Q: What does r²SCAN on HSE06 geometries give for Cu(i) in alpha-Al2O3 (charge 0, spin 1/2, about C1 symmetry, nucleus: O with 4 Al at 1.84 to 2.10 Å and 1 Cu at 2.35 Å, 2.1 Å from the atom with the most spin) (remark: this charge is never the stable one; in a test radical the isotropic part was over 25% off the all-electron value)?
A: The isotropic hyperfine interaction with the oxygen-17 nucleus is -163 MHz and the A_dip(¹⁷O) (A∥ = A_iso + 2A_dip) is -13.5 MHz.

Task: estimate the r2SCAN result for B(i) in monoclinic HfO2 (P21/c) (in the lowest-lying minimum on its diffusion path) (remark: a rival form or path lies close; not checked against measurements).
Answer: relaxation volume ΔV_rel of the +3 charge state, Fermi energy at the valence band edge 5.6 Å^3 and relaxation volume in charge state +3 with the Fermi level at the conduction band minimum 8.2 Å^3

Task: estimate the LC-ωPBE-D3(BJ)/SMD//B3LYP-D4 with no outer waters result for the aqueous conversion of [AlF2(OH)(H2O)3] (octahedral, singlet) to [AlF2(OH)(H2O)2] (trigonal bipyramidal, singlet) (balanced by liquid water) (remark: not checked against measurements).
Answer: ΔG°(25 °C) -12.7 kJ/mol

Q: What does harmonic transition-state theory on r²SCAN+rVV10//rev-vdW-DF2 give for the reaction cyclo[CH2CH2CH2CH2CH2CH2]* → cyclo[CH2CH2CH2CH2CH2CH]* + H* on Cu(111) (remark: the same calculation in rev-vdW-DF2 missed its lab check on barriers)?
A: The decadic logarithm of the forward rate coefficient in s⁻¹ at 200 °C is -1.0, the decadic logarithm of the forward rate coefficient in s⁻¹ at 300 °C is 1.4, the decadic logarithm of the forward rate coefficient in s⁻¹ at 400 °C is 3.0, the log10(k_rev/s⁻¹) at 300 °C, per site at unit coverages is 8.3 and the log10 γ at 300 °C, γ = reaction probability per gas-surface collision is -8.2.

Task: estimate the HSE06 result for an W atom at an interstitial site inside a suspended 2H-WTe2 monolayer (remark: the defect holds the carrier little better than the perfect sheet does; such values missed their lab check).
Answer: (1-/2-) CTL above the VBM 1.89 eV, (1-/2-) CTL below the CBM -0.36 eV and (-1/-2) charge transition level relative to the vacuum level -3.11 eV

Task: estimate the r2SCAN result for Pd(Mg) in MgO (Fm-3m) (most stable configuration of each charge state) (remark: not checked against measurements).
Answer: relaxation volume ΔV_rel of the +1 charge state, Fermi energy at the valence band edge 4.0 Å^3 and relaxation volume in charge state +1 with the Fermi level at the conduction band minimum 13.8 Å^3

Q: What does HSE06 + transition-state theory with a kT/h prefactor give for an N dangling bond (backed by two Si) near the interface of Si3N4 on Si(001) (0.0 Å into the Si from interface 2, total charge +1, reaction: among the atoms of N-H + H in a bond of the channel, a step that breaks Si-H and Si-H and forms Si-Si and N-H) (remark: one path at one site in one model; a more direct path may be much lower; the reactants have a lower arrangement; this method missed its lab check)?
A: The base-10 logarithm of the zero-point-corrected forward rate in s⁻¹ at 125 °C is 7.3 and the base-10 logarithm of the zero-point-corrected forward rate in s⁻¹ at 400 °C is 9.8.

Task: estimate the PBEsol result for Bi-doped anatase TiO2 with 2 Bi substituting for Ti and 1 oxygen vacancy per 8 formula units (lowest-energy arrangement identified, zero stress, space group P-1, ideal anatase setting with a ≤ b, monodomain, clamped (constant-strain) response at 0 K) (remark: the same calculation in r2SCAN+rVV10 missed its lab check; the anatase cell is probably only metastable).
Answer: large-signal permittivity along b over ±1 MV/cm 32.6, b-axis polarization induced by an electric field of 1 MV/cm 2.80 μC/cm² and stored energy density at 1 MV/cm along the b axis 1.41 J/cm³

Task: estimate the PBEsol ΔSCF on r²SCAN+rVV10 geometries result for a C atom (bonded to O and Mo, and to Si of the surface) of intact adsorbed Mo(CO)6 on bare Si(100), with buckled dimers (p(2×2)) (coverage 0.85 per nm²) (remark: its lab check passed, but had no case like this; at best metastable, as a reacted form is lower; less sure, as electrons probably drifted into a level that the hole pulls down).
Answer: E_B(C 1s) (adsorbate-free surface E_vac = 0, calibrated to one experimental line) 290.48 eV

Q: What does one-shot HSE06 on r²SCAN+rVV10 orbitals and geometries give for a freestanding (111)-oriented monoclinic ZrO2 (P21/c) thin film with a thickness of 5 cation layers (pristine surfaces, ε_biaxial = -1.5%) (remark: this method missed its lab check; the k-mesh can miss a band edge)?
A: The average bulk-referenced IP of the two surfaces is 8.11 eV.

Task: estimate the scalar-relativistic r²SCAN result for an isolated Mg⁰–Sc⁰ atom pair (lowest state found, a positive value means Sc is the positive end of the dipole).
Answer: dipole moment at a separation of 1.6 Å 2.05 D, dipole moment at a separation of 1.8 Å 1.42 D, dipole moment at a separation of 2 Å 0.80 D, dipole moment at a separation of 2.2 Å 0.74 D, dipole moment at a separation of 2.4 Å 0.94 D and dipole moment at a separation of 2.6 Å 1.13 D

Task: estimate the PBEsol ΔSCF on r²SCAN geometries result for an Al atom (bonded to 3 O at 1.77 to 1.85 Å and 2 Ru at 2.52 to 2.92 Å; 2.3 Å into the amorphous Al2O3 from the electrode's outer plane) in a stack of amorphous Al2O3 sandwiched between two Ru(0001) electrodes (remark: atoms' shifts narrowly missed their lab check; one small model of the interface; the stack has a lower, rebuilt form; the oxide's binding energies are probably too high).
Answer: Al 2p CEBE (zero at E_F, scale calibrated to one measured line) 73.85 eV

Task: estimate the ωB97M-V//ωB97X-D3(BJ) result for dissociative ionization of gaseous Si(CF3)2 by electron impact to give Si(CF3) + CF3⁺ + 2 e⁻ (remark: not checked against measurements).
Answer: thermodynamic threshold energy at 0 K 12.00 eV

Q: What does HSE06 on r²SCAN geometries give for an O atom (neighbours Ga at 1.93 Å (which has 6 O), In at 2.14 Å (6 O), In at 2.17 Å (5 O), In at 2.27 Å (6 O); 2.45 Å from the defect) at interstitial H (charge -1; as H on metal; nearest metals Zn at 1.9 Å, In at 1.9 Å, In at 2.1 Å, In at 3.2 Å and In at 3.3 Å) in amorphous oxide with a metal composition of In:Ga:Zn = 2:2:1 (remark: such values missed their lab check; a learned potential made the glass; usually not the lowest form at this charge)?
A: The C_Q (e²qQ/h) of ¹⁷O is 1.47 MHz and the electric field gradient asymmetry parameter is 0.45.

Task: estimate the HSE06 result for Mo(Al) in CuAu-ordered GaAlAs2 (alloy with ordered site occupancies).
Answer: ZPL (h⁺ capture at q = 0) 0.97 eV, lattice reorganization energy λ (h⁺ capture, initial q = 0) 0.10 eV, luminescence band maximum for radiative capture of a hole by the defect with charge 0 0.87 eV and emission linewidth at 300 K for hole capture by the 0 charge state 0.17 eV

Task: estimate the r2SCAN result for a Ga atom (bonded to 4 O; 3.92 Å from the defect) at an O vacancy holding one H (charge -1; as H on metal; the missing O was bonded to 1 In and 2 Zn; nearest metals Zn at 1.9 Å, In at 2.2 Å, Zn at 2.4 Å, Ga at 3.0 Å and Zn at 3.5 Å) in amorphous InGaZnO4 (remark: not checked against measurements; a learned potential made the glass; metals trap two of the electrons, and in HSE06 such forms are almost never as stable as charge +1; without the cell's charged background, about 0.2 eV higher per unit of positive charge; with the core hole its sign may differ).
Answer: initial-state contribution to the Ga 1s binding energy shift from the average over Ga atoms in the defect-free film 0.14 eV and ΔE_B(Ga 1s, initial state) with respect to the same site in the defect-free cell -0.24 eV